Simulation summary

compound  symmetry  system  functional  mean outward shift of the defect site's first shell of neighbours [Å]  largest shift of a host atom [Å]
Au5CuSn6  P-3m1, #164  neutral Sn vacancy (V_Sn) (site 3 of 3), 36-atom cell  DFT-PBEsol  0.015  0.076
γ-MoC  -  neutral Mo vacancy (V_Mo), 36-atom cell  DFT-r2SCAN  0.109  0.132
ordered Ga0.125Al0.875P  R3m, #160  neutral P vacancy (V_P) (site 3 of 8), 48-atom cell  DFT-PBEsol  -0.236  0.400
SnSi2Ge3  P3m1  neutral Ge-on-Sn antisite (site 1 of 2), 48-atom cell  DFT-r2SCAN  -0.122  0.147